We ran r²SCAN ΔSCF on Sc on Zr's site next to a vacancy of O in monoclinic ZrO2 (P21/c) (charge -1, on the O site with 4 Zr at 2.15 to 2.27 Å, atom: O with 2 Zr at 2.03 to 2.12 Å and 1 Sc at 2.05 Å, 2.0 Å from the defect) (remark: such values missed their lab check) and found that its O 1s XPS chemical shift vs. the equivalent site in the defect-free crystal is -0.46 eV, its O 1s binding energy minus its site-averaged value in the defect-free lattice is -0.68 eV, its initial-state O 1s binding-energy shift with respect to the corresponding site in the pristine crystal is -0.42 eV and its final-state contribution to the O 1s core-level shift relative to the same site in the perfect crystal is -0.04 eV.